DFT results

r²SCAN gives Ti4Ta2Nb in P-1 a mean Bader basin volume (Ti) of 14.3 Å³, a mean Bader basin volume (Ta) of 22.7 Å³ and a mean Bader basin volume (Nb) of 20.7 Å³.

r²SCAN gives BaSnO3 in C2/c an electrons per atom (filled shells, O 2p) of 5.2 and a band centre from the valence band top (filled shells, O 2p) of -1.74 eV.

r²SCAN predicts that Ti4MnCo in P4/mmm has a mean Bader basin volume (Ti) of 13.6 Å³, a mean Bader basin volume (Mn) of 19.3 Å³ and a mean Bader basin volume (Co) of 17.8 Å³.

r²SCAN predicts that Yb2MgS4 thiospinel has a quadrupole coupling size (S) of 2.07 MHz and a highest NQR line (S) of 1.04 MHz.

r²SCAN gives Ag13Sb2 in P-1 a states at the Fermi level per eV per atom of its element (Ag 4d) of 0.039, a states at the Fermi level per eV per atom of its element (Sb 5s) of 0.088 and a states at the Fermi level per eV per atom of its element (Sb 5p) of 0.46.

r²SCAN gives V2FeNiIr2Al2 in P-4m2 a field gradient Vzz (Ni) of -3.99 ×10²¹ V/m², a field gradient's asymmetry (Ni) of 0.47, a quadrupole coupling size (Ni) of 15.6 MHz, a highest NQR line (Ni) of 8.10 MHz, a field gradient Vzz (Al) of -0.49 ×10²¹ V/m² and a field gradient's asymmetry (Al) of 0.45.

r2SCAN+rVV10 predicts that Na3PTe4 in I-43m has a states at Fermi level with spin-orbit coupling of 0.03 per eV per atom.

r2SCAN+U gives YbFeTeO6 in P-31c a site moments (Yb) of -0.91 μB, a site moments (Fe) of 4.01 μB and a site moments (O) of 0.09 μB.